| formula | symmetry | theory | remark | ΔE_mix vs. P4/mbm Zr₂TiGe₂ and P4/mbm Nb₂TiGe₂ [meV atom⁻¹] |
|---|---|---|---|---|
| zirconium niobium titanium germanide ZrNbTiGe₂ | Cmmm, orthorhombic | MS1 | doubtful: it includes the strain energy of another functional's geometry | 4.797 |